When a neutral H interstitial in Bi3InTe6 (space group Cmc21) (40-atom cell, from the pure elements) is calculated with r2SCAN+SOC (remark: doubtful: it includes the strain energy of another functional's geometry), the ΔEf is 0.12 eV.
When the (11-20) surface of Sc2InS (space group R3m) (3.5 Å film) is calculated with rev-vdW-DF2 (remark: doubtful: it includes the strain energy of another functional's geometry), the surface energy is 1.21 J/m².
When PdGaO2 (space group P63/mmc) is calculated with HSE, the density of states within about 0.4 eV of the Fermi energy is 0.073 states/eV per atom.
When Cd4Se2STe (space group Cm) is calculated with LAK (remark: doubtful: it includes the strain energy of another functional's geometry), the ΔEf is -0.77 eV atom⁻¹.